Computed values

According to PBEsol+DMFT, the Fe-Co-Ni-Ga compound FeCoNiGa in I-4m2, #119 has a largest local d moment surviving at long times in the paramagnet of 2.330 μB and a largest instantaneous d-electron local moment of 2.603 μB. At the PBEsol+DMFT level, the Co-Ni compound Co3Ni8 in C2/m, #12 shows a largest local d moment surviving at long times in the paramagnet of 1.165 μB, a largest instantaneous d-electron local moment of 1.716 μB and a m*/m_band of 2.415. At the PBEsol+DMFT level, the cobalt nickel silver antimonide CoNiAgSb4 in C2/m, #12 shows a largest local d moment surviving at long times in the paramagnet of 0.176 μB, a largest instantaneous d-electron local moment of 1.354 μB and a m*/m_band of 1.201. At the PBEsol+DMFT level, the Ta-Nb-Au compound TaNbAu in P4/nmm, #129 shows a largest local d moment surviving at long times in the paramagnet of 0.046 μB, a largest instantaneous d-electron local moment of 1.719 μB and a m*/m_band of 1.034. According to PBEsol+DMFT, Sb replacing Ni in L12 GeNi3 (x_Sb = 8.33%) has a largest local d moment surviving at long times in the paramagnet of 0.094 μB and a largest instantaneous d-electron local moment of 0.999 μB. At the PBEsol+DMFT level, a neutral Fe interstitial in gadolinium iron silicide GdFeSi in P4/nmm, #129 (24-atom supercell) shows a largest local d moment surviving at long times in the paramagnet of 0.375 μB and a largest instantaneous d-electron local moment of 1.745 μB. According to PBEsol+DMFT, the (100) surface plane of Sc-Ru-Fe compound Sc4Ru3Fe in I4/mmm, #139 (6.7 Å thick) has a largest local d moment surviving at long times in the paramagnet of 2.582 μB and a largest instantaneous d-electron local moment of 2.733 μB. At the PBEsol+DMFT level, Ba4Mo2OS7 in C2/m, #12 shows a largest local d moment surviving at long times in the paramagnet of 0.830 μB, a largest instantaneous d-electron local moment of 1.950 μB and a m*/m_band of 1.757. At the PBEsol+DMFT level, the potassium chromium oxide KCr4O8 in I4/m, #87 shows a largest local d moment surviving at long times in the paramagnet of 2.177 μB and a largest instantaneous d-electron local moment of 2.522 μB. At the PBEsol+DMFT level, the (110) surface plane of iron copper oxide FeCuO in P4/nmm, #129 (8.0 Å thick) (remark: not the ground state) shows a largest local d moment surviving at long times in the paramagnet of 3.805 μB and a largest instantaneous d-electron local moment of 3.853 μB. According to PBEsol+DMFT, Ga2V2O7 in C2/m has a largest local d moment surviving at long times in the paramagnet of 0.718 μB, a largest instantaneous d-electron local moment of 1.601 μB and a m*/m_band of 2.321. At the PBEsol+DMFT level, a sheet of MoReSe4 in Pmmn (1 layer) shows a largest local d moment surviving at long times in the paramagnet of 0.107 μB, a largest instantaneous d-electron local moment of 1.762 μB and a m*/m_band of 1.042. According to PBEsol+DMFT, a neutral C monovacancy (next to 6 Ti) in titanium tantalum aluminum carbide Ti5TaAl2C4 in P-3m1, #164 (48-atom supercell) has a largest local d moment surviving at long times in the paramagnet of 0.111 μB and a largest instantaneous d-electron local moment of 1.575 μB. According to PBEsol+DMFT, the Mo-Al compound MoAl in P4/nmm, #129 has a largest local d moment surviving at long times in the paramagnet of 0.073 μB, a largest instantaneous d-electron local moment of 1.738 μB and a m*/m_band of 1.084. At the PBEsol+DMFT level, the cobalt zirconium silicide Co2ZrSi2 in I4/mmm, #139 shows a largest local d moment surviving at long times in the paramagnet of 0.138 μB and a largest instantaneous d-electron local moment of 1.355 μB. According to PBEsol+DMFT, L12 Ni3Pt has a largest local d moment surviving at long times in the paramagnet of 0.302 μB, a largest instantaneous d-electron local moment of 1.053 μB and a m*/m_band of 1.945. According to PBEsol+DMFT, a slab model of the (0001) surface of Co-Ni-Cu compound CoNi3Cu2 (with a thickness of about 12 Å) has a largest local d moment surviving at long times in the paramagnet of 1.664 μB and a largest instantaneous d-electron local moment of 1.859 μB. According to PBEsol+DMFT, the (100) surface plane of Fe-Pd-Ni compound FePdNi4 in C2/m, #12 (11.3 Å thick) has a largest local d moment surviving at long times in the paramagnet of 2.636 μB and a largest instantaneous d-electron local moment of 2.817 μB. At the PBEsol+DMFT level, a neutral O monovacancy (next to 1 Hf) in strontium hafnium cobalt oxide Sr4HfCoO8 in Cmmm, #65 (28-atom supercell) shows a largest local d moment surviving at long times in the paramagnet of 3.697 μB and a largest instantaneous d-electron local moment of 3.733 μB. At the PBEsol+DMFT level, a neutral N monovacancy in NOTi6 in R-3, #148 (32-atom supercell) shows a largest local d moment surviving at long times in the paramagnet of 0.111 μB and a largest instantaneous d-electron local moment of 1.649 μB. At the PBEsol+DMFT level, the barium aluminum titanium oxide BaAl2Ti2O8 in P-3, #147 shows a largest local d moment surviving at long times in the paramagnet of 0.042 μB and a largest instantaneous d-electron local moment of 1.208 μB. According to PBEsol+DMFT, the nickel rhodium sulfide NiRh2S4 in I41/amd, #141 has a largest local d moment surviving at long times in the paramagnet of 0.170 μB and a largest instantaneous d-electron local moment of 1.204 μB. At the PBEsol+DMFT level, the Mn-Pt-Al compound MnPt2Al in P4/mmm, #123 (remark: not the ground state) shows a largest local d moment surviving at long times in the paramagnet of 3.875 μB and a largest instantaneous d-electron local moment of 3.977 μB. At the PBEsol+DMFT level, the lanthanum iron germanide LaFe3Ge2 in P63/mmc, #194 shows a largest local d moment surviving at long times in the paramagnet of 2.511 μB and a largest instantaneous d-electron local moment of 2.731 μB. At the PBEsol+DMFT level, Zn substituting for Al in NiCu2Al in P4/mmm (25% Zn) shows a largest local d moment surviving at long times in the paramagnet of 0.053 μB and a largest instantaneous d-electron local moment of 0.945 μB. At the PBEsol+DMFT level, SrV3O7 in Pmmn shows a largest local d moment surviving at long times in the paramagnet of 1.018 μB and a largest instantaneous d-electron local moment of 1.602 μB. According to PBEsol+DMFT, Cr replacing B in wurtzite BP (1 of 36 replaced) has a largest local d moment surviving at long times in the paramagnet of 2.964 μB and a largest instantaneous d-electron local moment of 3.264 μB. According to PBEsol+DMFT, Mn2FeGa in Fm-3m has a largest local d moment surviving at long times in the paramagnet of 2.142 μB and a largest instantaneous d-electron local moment of 2.748 μB. At the PBEsol+DMFT level, Cs replacing Ba in barium lanthanum ruthenium oxide Ba2LaRuO6 in P-1, #2 (1 of 6 replaced) (remark: not the ground state) shows a largest local d moment surviving at long times in the paramagnet of 2.260 μB and a largest instantaneous d-electron local moment of 2.612 μB. According to PBEsol+DMFT, Hf4Zr2TiN7 in R3m has a largest local d moment surviving at long times in the paramagnet of 0.109 μB and a largest instantaneous d-electron local moment of 1.430 μB. At the PBEsol+DMFT level, the yttrium chromium platinum silicide Y2CrPt3Si4 in P-4m2, #115 shows a largest local d moment surviving at long times in the paramagnet of 2.818 μB and a largest instantaneous d-electron local moment of 3.234 μB. At the PBEsol+DMFT level, the Nb-W-Mo compound NbWMo2 in Immm, #71 shows a largest local d moment surviving at long times in the paramagnet of 0.052 μB, a largest instantaneous d-electron local moment of 1.744 μB and a m*/m_band of 1.070.